Calculated properties

compound  symmetry  case  theory  remark  result
tetragonal Pt4Ag  No. 87  on the lattice of Pt4Cu  HSE06  -  frequency of the lowest Γ-point optical mode (negative values denote imaginary frequencies) 118.1 cm⁻¹
monoclinic BaGeP2S8  No. 12  -  PBEsol  -  frequency of the lowest Γ-point optical mode (negative values denote imaginary frequencies) -45.08 cm⁻¹
orthorhombic WMo3N4  No. 35  -  PET-OMat-S (machine-learned potential)  -  frequency of the lowest Γ-point optical mode (negative values denote imaginary frequencies) 135.1 cm⁻¹
rhombohedral Ge5S2Se2Te  No. 160  -  PBEsol  doubtful: it relaxed to a cell whose proportions differ from the given one's by over 8%  frequency of the lowest Γ-point optical mode (negative values denote imaginary frequencies) 44.43 cm⁻¹
monoclinic CsRbOsO2F4  No. 8  +3% biaxial strain in the (001) plane  r²SCAN  -  frequency of the lowest Γ-point optical mode (negative values denote imaginary frequencies) 51.07 cm⁻¹; mean high-frequency relative permittivity 2.518; isotropically averaged refractive index n(λ → ∞) 1.587
rhombohedral ScAgSeTe  No. 166  at 0.5 GPa  r²SCAN  -  frequency of the lowest Γ-point optical mode (negative values denote imaginary frequencies) 56.11 cm⁻¹; mean high-frequency relative permittivity 11.29; isotropically averaged refractive index n(λ → ∞) 3.360
monoclinic CaGeBr4  No. 12  on the lattice of CaGeCl4  rVV10  -  frequency of the lowest Γ-point optical mode (negative values denote imaginary frequencies) 37.45 cm⁻¹
tetragonal Zr2CuAs4  No. 115  -  PBEsol  -  frequency of the lowest Γ-point optical mode (negative values denote imaginary frequencies) 83.93 cm⁻¹; ab-plane electron-phonon resistivity at room temperature 12.62 micro-ohm cm; ρc (phonon-limited, 300 K) 61.59 micro-ohm cm; electron-phonon coupling strength λ 0.284; conduction-electron mean free path at room temperature 12.17 nm
cubic Sr3AsBr3  No. 221  on the lattice of Sr3SbBr3  SG4  -  frequency of the lowest Γ-point optical mode (negative values denote imaginary frequencies) 36.60 cm⁻¹
orthorhombic CsMgAgS2  No. 67  +3% biaxial strain in the (010) plane, other dimensions held  PET-OMAD-S+D3(BJ) (machine-learned potential)  -  frequency of the lowest Γ-point optical mode (negative values denote imaginary frequencies) 31.26 cm⁻¹
NiAs-type SnCu  No. 194  -1% biaxial strain in the (0001) plane  HISS  -  frequency of the lowest Γ-point optical mode (negative values denote imaginary frequencies) 100.0 cm⁻¹
L12 TiPd3  Pm-3m  -1.5% biaxial strain in the (111) plane  MEAM (force field)  -  frequency of the lowest Γ-point optical mode (negative values denote imaginary frequencies) 135.5 cm⁻¹